First-principles data

At the DFT (PBEsol) level, V5CoPb2 [P-4m2, tetragonal] shows a ΔH_f of 0.22 eV/atom.
According to PET-MAD-S 1.6+D3(BJ) (machine-learned potential), Li2MgF4 [Cmmm, orthorhombic] has a ΔH_f of -3.44 eV/atom.
According to DFT (PBEsol), Sr2PtO2F2 [I4/mmm, tetragonal] has a ΔH_f of -2.59 eV/atom.
According to optB88-vdW, P2Te2S [R-3m, rhombohedral] (remark: doubtful: it includes the strain energy of another functional's geometry) has a ΔH_f of 0.09 eV/atom.